First-principles data

tetragonal ordered CsBa0.5Sr0.5TeF [P4mm, No. 99] by PBEsol → bulk modulus 27 GPa